* Ru(0001) (clean surface), reaction Ru(PhEt)(Et-chd) → Ru(PhEt)* + Et-chd* (Ru(PhEt)(Et-chd) = (1-ethyl-1,4-cyclohexadiene)(ethylbenzene)ruthenium) at a full inhibitor layer of ethanol (bound by EtOH → C2H5O* + ½ H2; 5.7 per nm²), less one molecule per cell,, 1.57 nm² periodic slab model: rev-vdW-DF2//r2SCAN+rVV10 (remark: not checked against measurements; the inhibitors move aside, over an unknown barrier) adsorbed-product state energy with respect to the isolated reactants 0.98 eV
* AlFCl + F channel of gas-phase AlF2Cl dissociation: CCSD(T)//ωB97X-D3(BJ) (remark: not checked against measurements) BDE at 0 K 6.68 eV
* wurtzite ZnO doped with Hf (4.17% of cation sites), charge-compensated by cation vacancies (4.17% of cation sites), zero external stress, random alloy modelled by one Zn44Hf2O48 SQS, no domain walls: r2SCAN+rVV10 (remark: not checked against measurements) piezoelectric tensor component e33 1.24 C m⁻², piezoelectric tensor component e31 -0.63 C m⁻², piezoelectric tensor component e15 -0.50 C m⁻², effective piezoelectric stress coefficient e31,f of a clamped film -1.40 C m⁻²
* SiO2(101) surface (α-cristobalite) bearing 4.9 OH/nm² as single silanols, reaction O-SiMe2(NMe2)* + H2O → O-SiMe(NMe2)(OH)* + CH4 (co-reactant's ligand exchange; following O-H* + SiMe2(NMe2)2 → O-SiMe2(NMe2)* + HNMe2; the grafted Si is bonded to one O of the surface), 1.63 nm² simulation cell: ωB97M-V//r2SCAN+rVV10 (remark: not checked against measurements) pre-reaction adsorption energy, negative when bound -0.69 eV, reaction energy after desorption of the gaseous product, relative to the separated reactants -1.10 eV, reaction energy ΔE, separated reactants → separated products, at the most favorable site found -1.38 eV, E_rxn with the gaseous product still adsorbed, relative to the separated reactants -1.28 eV, energy cost of desorbing the gaseous product from the surface 0.17 eV
* Ta(110) with Zr in a quarter of its top layer: r2SCAN+rVV10 (remark: the slab's magnetism may be an artefact; the added element's arrangement is assumed) WF 4.65 eV
* single Ni adatom on monolayer MoS2 under 1.5% of biaxial tension: transition-state theory on rev-vdW-DF2 with r2SCAN+rVV10's prefactor (remark: the same calculation in r2SCAN+rVV10 missed its lab check on barriers) k_hop per path along the easiest direction (T = 25 °C) 0.24 s⁻¹, k_hop per path along the easiest direction (T = 100 °C) 110 s⁻¹, k_hop per path along the easiest direction (T = 250 °C) 130000 s⁻¹, k_hop per path along the easiest direction (T = 400 °C) 6.3e+06 s⁻¹
* amorphous HfO2 with 6.7 OH/nm², tetrakis(dimethylamido)hafnium adsorbed on a full inhibitor layer of ethanol (bound by EtOH + OH* → C2H5O* + H2O; 5.9 per nm²), less one molecule per cell,, 1.19 nm² periodic slab model: transition-state theory on r2SCAN+rVV10 (remark: not checked against measurements; one patch of a glass that a learned potential made; with estimated vibrations) activation energy of non-dissociative desorption at 250 °C (Arrhenius) 0.73 eV, lg(A/s⁻¹) for desorption of the undissociated molecule, T = 250 °C 19.1, log10[k_des,mol (s⁻¹)] at 150 °C 10.4, log10[k_des,mol (s⁻¹)] at 250 °C 12.1
* substrate-free Hf0.5Zr0.5O2 film with a thickness of 8 cation layers, cut parallel to the (110) plane of the polar Pca21 crystal, [001] polar axis, Hf and Zr on alternating atomic planes, H2O adsorbed on both surfaces at 1 per 37 Å² each: r2SCAN+rVV10 (remark: not checked against measurements) tensile (+) or compressive (−) surface stress along the cell's 5.06 Å axis -1.72 N/m, surface stress ⊥ 5.06 Å cell edge (+ tensile, − compressive) 0.85 N/m, unsigned shear surface stress along the cell's 5.06 Å side 0.01 N/m
* reaction RhO(Cp)* → RhO* + (Cp)* on Rh(211): harmonic transition-state theory on r2SCAN+rVV10//rev-vdW-DF2 (remark: the same calculation in rev-vdW-DF2 missed its lab check on barriers; a bond is so stretched that an adsorbate may be little more than its pieces; the saddle has no imaginary mode on a rigid slab; the slab's lower magnetic state isn't used) base-10 logarithm of the forward reaction rate constant in s⁻¹ at 200 °C 9.4, base-10 logarithm of the forward reaction rate constant in s⁻¹ at 300 °C 10.1, base-10 logarithm of the forward reaction rate constant in s⁻¹ at 400 °C 10.5
* elemental silicon, (O_i–Al_Si) defect complex, charge 0, spin 1/2, about Cs symmetry, nucleus: Si with 4 Si at 2.35 to 2.36 Å, 5.74 Å from the atom with the most spin: hybrid DFT (HSE06) (remark: this charge is never the stable one; probably depends on the cell's size; sensitive to the k-mesh; the isotropic part lacks core polarization) weakest principal silicon-29 hyperfine coupling -6.57 MHz, ²⁹Si principal hyperfine coupling constant (intermediate in magnitude) -7.26 MHz, largest-magnitude principal value of the ²⁹Si hyperfine tensor -14.3 MHz
* aqueous cleavage of the Si-N bond of Si(NH2)2-NH in the ring Si(NH2)2NH(SiH2NH)2 (a cluster model of silicon nitride) by water, in neat water with 3 additional explicit waters, associative route: LC-ωPBE-D3(BJ)/SMD//B3LYP-D4 (remark: this method missed its lab check) ΔGRC relative to isolated reactants (T = 25 °C) 11.8 kJ/mol, ΔG‡(TS1) vs. separated reactants (Si–O formation, 25 °C) 75.6 kJ/mol, relative Gibbs energy of intermediate 1 (adduct, 25 °C, separated reactants = 0) -0.4 kJ/mol, Gibbs energy ΔG of transition state 2 (transfer of hydrogen) relative to the infinitely separated reactants at 25 °C 28.4 kJ/mol, Gibbs free energy of the second intermediate (adduct) relative to the separated reactants at 25 °C 27.3 kJ/mol, Gibbs energy ΔG of the post-reactive complex relative to the reactants at infinite separation (25 °C) -40.7 kJ/mol
* gaseous B(O)H, name: hydridooxoboron: ωB97M-V//ωB97X-D3(BJ) (remark: not checked against measurements) vertical IP 13.49 eV, adiabatic IE 13.10 eV
* Al2O3(0001) (α phase, clean surface), ordered monolayer of the carboxylic acid C9H18O2 (R-COOH → RCOO* + H*, R = octyl, H* on a surface anion), packing density 5.11 molecules/nm², 1 per supercell: optB88-vdW on rev-vdW-DF2 geometries (remark: this kind of calculation missed its lab check; such changes were mostly too negative) ΔΦ (vacuum level shift, no band bending) -0.44 eV
* amorphous InGaZnO4 with 6.9 OH/nm², reaction O-SiH2(NHtBu)* + H2O → O-SiH2(OH)* + tBuNH2 (co-reactant's ligand exchange; following O-H* + SiH2(NHtBu)2 → O-SiH2(NHtBu)* + tBuNH2; the grafted Si is bonded to one O of the surface), 1.16 nm² simulation cell: transition-state theory on r2SCAN+rVV10 (remark: this method missed its lab check on barriers; one patch of a glass that a learned potential made) base-10 logarithm of the per-site rate (s⁻¹, per free site) of barrier crossing from the gas at 1 Torr and 100 °C 4.4, base-10 logarithm of the per-site rate (s⁻¹, per free site) of barrier crossing from the gas at 1 Torr and 200 °C 3.7, base-10 logarithm of the per-site rate (s⁻¹, per free site) of barrier crossing from the gas at 1 Torr and 300 °C 3.3, base-10 logarithm of the per-site rate (s⁻¹, per free site) of barrier crossing from the gas at 1 Torr and 400 °C 3.0, log10[k(100 °C)/s⁻¹], starting from the adsorbed state 6.8, log10[k(200 °C)/s⁻¹], starting from the adsorbed state 8.0
* adsorbed atomic Mo on the Mo(321) surface (bcc phase), unreconstructed: RPBE + transition-state theory with r2SCAN vibrations (remark: the same calculation in r2SCAN missed its lab check) log10 of the [-111]-direction defect diffusion coefficient in cm²/s at 300 °C -7.9, decimal logarithm of the thickness-weighted surface mass diffusivity δD in cm³/s at 100 °C, [-111] direction -25.8, decimal logarithm of the thickness-weighted surface mass diffusivity δD in cm³/s at 300 °C, [-111] direction -20.1, decimal logarithm of the thickness-weighted surface mass diffusivity δD in cm³/s at 400 °C, [-111] direction -18.6
* wurtzite AlN [P63mc], C on N's site next to a vacancy of N, in the lowest form on its migration path: hybrid DFT (HSE06) (remark: a rival form or path lies close; not checked against measurements) relaxation volume in charge state 0 2.7 Å³
* cubic cerium(IV) oxide, point defect Ti_Ce: hybrid DFT (HSE06) (remark: this method missed its lab check) highest stable charge q 4 e, lower limit of the stable charge states 0.00 e
* β-Si3N4(0001) slab terminated by 6.0 NH2 and 6.0 NH per square nanometer of surface, Cl atom (in Cl3Hf; bonded to Hf; accepting an H bond from N; one of 2 alike) of the adsorbed product of the step N-H* + HfCl4 → N-HfCl3* + HCl, at a coverage of 0.67/nm²: PBEsol ΔSCF on r2SCAN+rVV10 geometries (remark: its lab check passed, but had no case like this; the product may have lower forms) Cl 2p3/2 XPS binding energy referred to the vacuum level of the surface before adsorption and calibrated to a single measured peak 201.66 eV
* alpha-germanium monoselenide, point defect Ta_Ge, each chemical potential set to the energy per atom of the pure element: hybrid DFT (HSE06) (remark: a hybrid suits this metal reservoir poorly; not checked against measurements) E_f(q = -1, EF = E_VBM) 1.97 eV, E_f(q = -2, EF = E_VBM) 3.31 eV
* Ru–H bond scission of RuH* to Ru* + H* over the Al termination of RuAl(100): optB88-vdW//rev-vdW-DF2 (remark: the same calculation in rev-vdW-DF2 missed its lab check) activation energy (Ea) relative to the adsorbed reactant state 0.75 eV
* AlRe2 [I4/mmm], Al-rich by 0.2 at.%: r2SCAN + dilute-defect thermodynamics (remark: this method missed its lab check on diffusion in compounds; the path's top is no true saddle, so the barrier is a little low) Ea,eff for V_Re-mediated diffusion along [001] at 300 °C (formation + migration) 6.02 eV
* gas-phase reaction WCl5 + cyclo[OSiH2OSiH2] → W(OSiH2OSiH2Cl)Cl4, second reactant: a molecular model of a siloxane ring of two Si; surface modeled: silica: transition-state theory with Eckart tunneling on PW6B95-D3(BJ)//ωB97X-D3(BJ) (remark: not checked against measurements; overstated, as the saddle lies below the reactants; strong spin-orbit coupling is left out) log10 of the bimolecular rate constant in cm³/(molecule·s) at 100 °C (high-pressure limit) -9.6, log10 of the bimolecular rate constant in cm³/(molecule·s) at 200 °C (high-pressure limit) -9.6, log10 of the bimolecular rate constant in cm³/(molecule·s) at 300 °C (high-pressure limit) -9.9, log10 of the bimolecular rate constant in cm³/(molecule·s) at 400 °C (high-pressure limit) -10.4
* amorphous In-Ga-Zn oxide (In:Ga:Zn = 5:1:6), O atom (bonded to 2 In and 2 Zn at 1.99 to 2.15 Å) (the higher in coupling of 2 such), defect-free, quenched sample 2: HSE06 on r2SCAN geometries (remark: such values missed their lab check; a learned potential made the glass) ¹⁷O quadrupole coupling C_Q (eQV_zz/h) -2.39 MHz
* polar orthorhombic (Pca21) Hf0.5Zr0.5O2 with Sc on 12.5% of the cation sites and Ta on 12.5% of the cation sites, stress-free, one quasi-random Hf12Zr12Sc4Ta4O64 cell, single domain, axis 1 the long one and 3 along the polarization as counted from fluorite: DFT (PBEsol) (remark: not checked against measurements) piezoelectric strain constant d33 -2.1 pm/V, piezoelectric strain constant d31 -3.8 pm/V, piezoelectric strain constant d32 -2.3 pm/V, piezoelectric strain constant d15 -3.8 pm/V, piezoelectric strain constant d24 8.3 pm/V, thin-film piezoelectric coefficient d33,f along c, substrate-clamped -3.90 pm/V
* the reaction AlBr2I* → AlBrI* + Br* on Al-terminated γ-TiAl(110): rev-vdW-DF2 Al-Br separation at the saddle point for the dissociating bond 3.06 Å, magnitude of the TS imaginary frequency with the slab atoms held fixed 45 cm^-1, net charge on the adsorbate at the saddle point (Bader partitioning) -1.42 e, change in forward activation energy on including zero-point energy -0.01 eV
* hydroxylated β-Ga2O3(010), with 5.8 terminal OH and 5.8 bridging OH per nm², reaction O-H* + Hf(NEtMe)4 → O-Hf(NEtMe)3* + HNEtMe (first ligand exchange), 1.37 nm² cell: r2SCAN+rVV10 Hf-O bond length of the newly formed bond in the product 1.94 Å
* substrate-free ZrO2 film with a thickness of 8 cation layers, cut parallel to the (011) plane of the polar Pca21 crystal, polar axis c, with 1 × (O added as a peroxide) on each face per 38 Å² cell, faces named by its polarization as cut: HSE06 on r2SCAN+rVV10 geometries (remark: not checked against measurements; the film left that phase as it relaxed, and what it became depends on the search; rough, as the bare film leaves this phase) chemisorption energy per O from O2 as a peroxo species on the bare film (negative when favoured) 0.281 eV
* gaseous C2H, name: ethynyl radical: r2SCAN-D4//ωB97X-D3(BJ) adiabatic IE 11.34 eV
* wurtzite Al0.67Sc0.33N containing 2.08 at.% lutetium relative to total cations, zero pressure, one Al31Sc16LuN48 SQS: hybrid DFT (HSE06) (remark: not checked against measurements) lattice constant a 3.277 Å, lattice parameter c 5.000 Å
* V_N near the interfaces of Si3N4 on polar-terminated GaN, 1.5 Å inside the a-Si3N4 layer, measured from interface 1 with the Ga-face (0001) of GaN, site bonded to 1 Ga atoms and 2 Si atoms: DFT (r2SCAN) (remark: one site in one model; the defect moves or rebonds away from this site; the same calculation in HSE06 missed its lab check) effective U for charge state 0 -0.49 eV
* P substituting for one Cu atom at a depth of 2.1 Å in Cu(111): r2SCAN+rVV10 on rescaled rev-vdW-DF2 geometries (remark: the same calculation in rev-vdW-DF2 missed its lab check on pure metals) substitutional impurity formation energy (μ_P set by gaseous PH3 minus 3/2 H2, μ_Cu by bulk solid Cu) -0.04 eV, segregation energy ΔE_seg referenced to a like site 4.1 Å beneath the surface (negative values favour this site) 0.01 eV
* gas-phase reaction Mo(NMe2)4 + NH3 → Mo(NH2)(NMe2)3 + HNMe2: PBE0-D3(BJ) (remark: not checked against measurements) ΔH_298K for the reaction 22.3 kJ/mol, entropy of reaction, ΔS_rxn (T = 298 K, P = 1 bar) 35 J/(mol K)